Calculated properties

AlAs in F-43m, in biaxial tension in (111), equal strains in the plane, free along its normal
functional: RPBE
remark: not checked against measurements
ideal biaxial tensile strength σ_id (first peak in true stress): 11.9 GPa
engineering strain at the ideal biaxial strength: 20 %

GaSb in F-43m, (111) equi-biaxial tensile straining with free Poisson relaxation perpendicular to the plane
functional: HSE06 on r2SCAN geometries
remark: not checked against measurements
ideal biaxial strength estimated at the r2SCAN peak strain: 9.58 GPa